First-principles data

At the TASK on r²SCAN+rVV10 geometries level, 2H-WS2 (P63/mmc) with N on 2.08% of the S sites (7.7×10²⁰ cm⁻³) (bulk layered crystal, periodic array of neutral dopants, at the undoped r2SCAN+rVV10 lattice, no spin-orbit coupling) (remark: not checked against measurements; the mass is rough, as the band is strongly mixed) shows a band velocity relative to the undoped band's (corrected for the array's band folding, at the Fermi surface) of 0.91.
According to TASK on r²SCAN geometries, GaN:Be (P6_3mc, N_Be = 9.2×10²⁰ cm⁻³, substitutional on 2.08% of the Ga sublattice) (neutral dopants in a periodic supercell, undoped r2SCAN lattice parameters, without SOC) (remark: not checked against measurements) has a band velocity relative to the undoped band's (corrected for the array's band folding, at the Fermi surface) of 0.98, a spectral weight kept by the unfolded band (at the Fermi surface) of 94 %, a share of the band on Be (at the Fermi surface) of 0.4 % and a share of the band on the replaced atom before doping (at the Fermi surface) of 0.5 %.
According to HSE06 on r²SCAN geometries, 3C-SiC:Al (F-43m, [Al] = 1.5×10²¹ cm⁻³, 3.12% of C sites) (neutral dopants in a periodic supercell, undoped r2SCAN lattice parameters, without SOC) (remark: not checked against measurements) has a band velocity relative to the undoped band's (corrected for the array's band folding, valence band, at the level that one hole per dopant would reach) of 0.94, a spectral weight kept by the unfolded band (valence band, at the level that one hole per dopant would reach) of 67 %, a share of the band on Al (valence band, at the level that one hole per dopant would reach) of 0.6 % and a share of the band on the replaced atom before doping (valence band, at the level that one hole per dopant would reach) of 2.3 %.
According to LAK on r²SCAN geometries, aluminum-doped R3m InGaZnO4 with a dopant concentration of 1.4×10²¹ cm⁻³ (11.1% of the zinc sites) (non-SOC calculation, crystal with distinct Ga and Zn layers, ordered array of charge-neutral dopants, undoped lattice constants from r2SCAN) (remark: not checked against measurements) has a band velocity relative to the undoped band's (corrected for the array's band folding, at the Fermi surface) of 0.99, a spectral weight kept by the unfolded band (at the Fermi surface) of 99 %, a share of the band on Al (at the Fermi surface) of 0.4 % and a share of the band on the replaced atom before doping (at the Fermi surface) of 0.9 %.
According to TASK on r²SCAN geometries, boron-doped germanium (Fd-3m) with a substitutional dopant concentration of 6.8×10²⁰ cm⁻³ (1.56 at.%) (periodically repeated neutral dopants, lattice constants fixed at the undoped r2SCAN values, no SOC, L-point conduction band edge) (remark: not checked against measurements) has a band velocity relative to the undoped band's (corrected for the array's band folding, at the Fermi surface) of 0.99, a spectral weight kept by the unfolded band (at the Fermi surface) of 99 %, a share of the band on B (at the Fermi surface) of 1.1 % and a share of the band on the replaced atom before doping (at the Fermi surface) of 1.6 %.
At the HSE06 on r²SCAN geometries level, sulfur-doped R3m InGaZnO4 with a dopant concentration of 3.1×10²¹ cm⁻³ (6.25% of the oxygen sites) (crystal with Ga and Zn in separate layers, periodic array of neutral dopants, site beside 1 Ga and 3 Zn, at the undoped r2SCAN lattice, site symmetry 3m, no spin-orbit coupling) (remark: not checked against measurements; another form is close in energy, and other methods may prefer it) shows a band velocity relative to the undoped band's (corrected for the array's band folding, conduction band, at the level that one electron per dopant would reach) of 1, a spectral weight kept by the unfolded band (conduction band, at the level that one electron per dopant would reach) of 92 %, a share of the band on S (conduction band, at the level that one electron per dopant would reach) of 2.5 % and a share of the band on the replaced atom before doping (conduction band, at the level that one electron per dopant would reach) of 2.5 %.
According to HSE06 on r²SCAN+rVV10 geometries, hexagonal 2H-WSe2 (P63/mmc) with Se sites 2.08% occupied by As (6.7×10²⁰ dopants/cm³) (bulk layered host at its undoped r2SCAN+rVV10 lattice constants, regularly spaced neutral dopants, without spin-orbit effects) (remark: not checked against measurements) has a band velocity relative to the undoped band's (corrected for the array's band folding, at the Fermi surface) of 1, a spectral weight kept by the unfolded band (at the Fermi surface) of 84 %, a share of the band on As (at the Fermi surface) of 3.9 % and a share of the band on the replaced atom before doping (at the Fermi surface) of 0.5 %.
According to DFT-r2SCAN, Si (Fd-3m) substitutionally doped with 1.5×10²¹ cm⁻³ Sb (3.12 at.%) (neutral dopants in a periodic supercell, undoped r2SCAN lattice parameters, without SOC) (remark: not checked against measurements) has a band velocity relative to the undoped band's (corrected for the array's band folding, at the Fermi surface) of 1, a spectral weight kept by the unfolded band (at the Fermi surface) of 98 %, a share of the band on Sb (at the Fermi surface) of 8.2 % and a share of the band on the replaced atom before doping (at the Fermi surface) of 3.1 %.
According to DFT-r2SCAN, SnO2 (P42/mnm) heavily doped with Ta to 1.7×10²¹ cm⁻³ (6.25% substitution of Sn) (neutral dopants in a periodic supercell, undoped r2SCAN lattice parameters, without SOC) (remark: not checked against measurements; the mass is rough, as the band is strongly mixed) has a band velocity relative to the undoped band's (corrected for the array's band folding, at the Fermi surface) of 0.71.
At the TASK on r²SCAN geometries level, SiGe:In (F-43m, [In] = 1.5×10²¹ cm⁻³, 6.25% of the Ge sublattice) (periodically doped ordered alloy, neutral impurities, r2SCAN cell parameters from before doping, excluding SOC) (remark: not checked against measurements) shows a band velocity relative to the undoped band's (corrected for the array's band folding, at the Fermi surface) of 0.98, a spectral weight kept by the unfolded band (at the Fermi surface) of 71 %, a share of the band on In (at the Fermi surface) of 11 % and a share of the band on the replaced atom before doping (at the Fermi surface) of 3.8 %.
At the LAK on r²SCAN geometries level, Si (Fd-3m) substitutionally doped with 1.5×10²¹ cm⁻³ Ge (3.12 at.%) (neutral dopants in a periodic supercell, undoped r2SCAN lattice parameters, without SOC) (remark: not checked against measurements) shows a band velocity relative to the undoped band's (corrected for the array's band folding, conduction band, at the level that one electron per dopant would reach) of 1, a spectral weight kept by the unfolded band (conduction band, at the level that one electron per dopant would reach) of 99 %, a share of the band on Ge (conduction band, at the level that one electron per dopant would reach) of 3.7 % and a share of the band on the replaced atom before doping (conduction band, at the level that one electron per dopant would reach) of 3.1 %.
According to TASK on r²SCAN geometries, aluminum-doped silicon (Fd-3m) with a substitutional dopant concentration of 9.2×10²⁰ cm⁻³ (1.85 at.%) (neutral dopants in a periodic supercell, undoped r2SCAN lattice parameters, without SOC) (remark: not checked against measurements) has a band velocity relative to the undoped band's (corrected for the array's band folding, at the Fermi surface) of 0.96, a spectral weight kept by the unfolded band (at the Fermi surface) of 86 %, a share of the band on Al (at the Fermi surface) of 5.0 % and a share of the band on the replaced atom before doping (at the Fermi surface) of 1.9 %.
According to TASK on r²SCAN geometries, Sb-doped InGaZnO4 (R3m, 6.25% of In sites, 7.7×10²⁰ cm⁻³) (non-SOC calculation, crystal with distinct Ga and Zn layers, ordered array of charge-neutral dopants, undoped lattice constants from r2SCAN) (remark: not checked against measurements) has a band velocity relative to the undoped band's (corrected for the array's band folding, conduction band, at the level that one electron per dopant would reach) of 0.99, a spectral weight kept by the unfolded band (conduction band, at the level that one electron per dopant would reach) of 85 %, a share of the band on Sb (conduction band, at the level that one electron per dopant would reach) of 2.3 % and a share of the band on the replaced atom before doping (conduction band, at the level that one electron per dopant would reach) of 1.7 %.
At the HSE06 on r²SCAN geometries level, 4H-SiC (P63mc) with Ge on 6.25% of the C sites (3.0×10²¹ cm⁻³) (periodic array of neutral dopants, site beside 4 Si (hexagonal), at the undoped r2SCAN lattice, site symmetry 3m, no spin-orbit coupling) (remark: not checked against measurements; another form is close in energy, and other methods may prefer it) shows a band velocity relative to the undoped band's (corrected for the array's band folding, conduction band, at the level that one electron per dopant would reach) of 0.97, a spectral weight kept by the unfolded band (conduction band, at the level that one electron per dopant would reach) of 81 %, a share of the band on Ge (conduction band, at the level that one electron per dopant would reach) of 5.3 % and a share of the band on the replaced atom before doping (conduction band, at the level that one electron per dopant would reach) of 1.6 %.
According to HSE06 on r²SCAN+rVV10 geometries, 2H-WS2 (P63/mmc) with As on 2.08% of the S sites (7.7×10²⁰ cm⁻³) (bulk layered crystal, periodic array of neutral dopants, at the undoped r2SCAN+rVV10 lattice, no spin-orbit coupling) (remark: not checked against measurements) has a band velocity relative to the undoped band's (corrected for the array's band folding, at the Fermi surface) of 1, a spectral weight kept by the unfolded band (at the Fermi surface) of 92 %, a share of the band on As (at the Fermi surface) of 3.5 % and a share of the band on the replaced atom before doping (at the Fermi surface) of 0.7 %.
According to LAK on r²SCAN geometries, zinc-blende SiC (3C, F-43m) containing 4.5×10²⁰ Al atoms/cm³ in place of 0.926% of the C atoms (neutral dopants in a periodic supercell, undoped r2SCAN lattice parameters, without SOC) (remark: not checked against measurements) has a band velocity relative to the undoped band's (corrected for the array's band folding, valence band, at the level that one hole per dopant would reach) of 0.96, a spectral weight kept by the unfolded band (valence band, at the level that one hole per dopant would reach) of 82 %, a share of the band on Al (valence band, at the level that one hole per dopant would reach) of 0.2 % and a share of the band on the replaced atom before doping (valence band, at the level that one hole per dopant would reach) of 0.7 %.
At the r²SCAN on r²SCAN+rVV10 geometries level, 2H-MoS2 (P63/mmc) containing 2.3×10²¹ cm⁻³ substitutional As_S defects (6.25% of S sites) (bulk layered host at its undoped r2SCAN+rVV10 lattice constants, regularly spaced neutral dopants, without spin-orbit effects) (remark: not checked against measurements; the band is ill-defined at some k-points; the mass is rough, as the band is strongly mixed) shows a band velocity relative to the undoped band's (corrected for the array's band folding, at the Fermi surface) of 0.90.
At the HSE06 on r²SCAN geometries level, SnO2 (P42/mnm) heavily doped with H to 1.7×10²¹ cm⁻³ (3.12% substitution of O) (neutral dopants in a periodic supercell, undoped r2SCAN lattice parameters, without SOC) (remark: not checked against measurements) shows a band velocity relative to the undoped band's (corrected for the array's band folding, at the Fermi surface) of 0.76, a spectral weight kept by the unfolded band (at the Fermi surface) of 70 %, a share of the band on H (at the Fermi surface) of 0.8 % and a share of the band on the replaced atom before doping (at the Fermi surface) of 1.5 %.
At the LAK on r²SCAN geometries level, InAs (F-43m) with Si on 3.7% of the As sites (6.6×10²⁰ cm⁻³) (periodic array of neutral dopants, at the undoped r2SCAN+rVV10 lattice, no spin-orbit coupling) (remark: not checked against measurements) shows a band velocity relative to the undoped band's (corrected for the array's band folding, at the Fermi surface) of 1, a spectral weight kept by the unfolded band (at the Fermi surface) of 88 %, a share of the band on Si (at the Fermi surface) of 6.4 % and a share of the band on the replaced atom before doping (at the Fermi surface) of 2.7 %.
According to DFT-r2SCAN, tantalum-doped R3m InGaZnO4 with a dopant concentration of 1.4×10²¹ cm⁻³ (11.1% of the gallium sites) (non-SOC calculation, crystal with distinct Ga and Zn layers, ordered array of charge-neutral dopants, undoped lattice constants from r2SCAN) (remark: not checked against measurements) has a band velocity relative to the undoped band's (corrected for the array's band folding, at the Fermi surface) of 0.98, a spectral weight kept by the unfolded band (at the Fermi surface) of 94 %, a share of the band on Ta (at the Fermi surface) of 2.3 % and a share of the band on the replaced atom before doping (at the Fermi surface) of 2.0 %.
According to LAK on r²SCAN geometries, silicon-doped germanium (Fd-3m) with a substitutional dopant concentration of 3.4×10²⁰ cm⁻³ (0.781 at.%) (periodically repeated neutral dopants, lattice constants fixed at the undoped r2SCAN values, no SOC, L-point conduction band edge) (remark: not checked against measurements) has a band velocity relative to the undoped band's (corrected for the array's band folding, conduction band, at the level that one electron per dopant would reach) of 1, a spectral weight kept by the unfolded band (conduction band, at the level that one electron per dopant would reach) of 100 %, a share of the band on Si (conduction band, at the level that one electron per dopant would reach) of 0.6 % and a share of the band on the replaced atom before doping (conduction band, at the level that one electron per dopant would reach) of 0.8 %.
According to DFT-r2SCAN, Se-doped β-Ga2O3 (C2/m, 2.78% of O sites substituted, 1.6×10²¹ cm⁻³) (periodic array of neutral dopants, site beside 3 Ga (1 of them tetrahedral), at the undoped r2SCAN lattice, no spin-orbit coupling) (remark: not checked against measurements) has a band velocity relative to the undoped band's (corrected for the array's band folding, conduction band, at the level that one electron per dopant would reach) of 1.01, a spectral weight kept by the unfolded band (conduction band, at the level that one electron per dopant would reach) of 94 %, a share of the band on Se (conduction band, at the level that one electron per dopant would reach) of 2.0 % and a share of the band on the replaced atom before doping (conduction band, at the level that one electron per dopant would reach) of 1.5 %.
At the TASK on r²SCAN geometries level, S-doped GaAs (F-43m, 3.4×10²⁰ cm⁻³, 1.56% of As sites substituted) (neutral dopants in a periodic supercell, undoped r2SCAN lattice parameters, without SOC) (remark: not checked against measurements) shows a band velocity relative to the undoped band's (corrected for the array's band folding, at the Fermi surface) of 0.99, a spectral weight kept by the unfolded band (at the Fermi surface) of 97 %, a share of the band on S (at the Fermi surface) of 3.8 % and a share of the band on the replaced atom before doping (at the Fermi surface) of 0.6 %.
At the HSE06 on r²SCAN geometries level, ZnO (P63mc) with Nb on 2.78% of the Zn sites (1.2×10²¹ cm⁻³) (periodic array of neutral dopants, at the undoped r2SCAN lattice, site symmetry m, no spin-orbit coupling) (remark: not checked against measurements; another form is close in energy, and other methods may prefer it) shows a band velocity relative to the undoped band's (corrected for the array's band folding, at the Fermi surface) of 1.01, a spectral weight kept by the unfolded band (at the Fermi surface) of 96 %, a share of the band on Nb (at the Fermi surface) of 1.7 % and a share of the band on the replaced atom before doping (at the Fermi surface) of 1.3 %.